{"compound": "FeNi₂", "space_group": "No. 141", "system": "(001) surface, thickness t = 10.5 Å", "method": "r2SCAN meta-GGA", "remark": "doubtful", "spin polarization near the Fermi level [%]": -52.66}
{"compound": "Co2Ni3As2", "system": "(010) film, about 11 Å thick (on the ordered crystal's own axes), with Mn for the outermost Co", "method": "HSE06 hybrid DFT", "spin polarization near the Fermi level [%]": 15.56, "largest on-site spin moment [μB]": 4.066}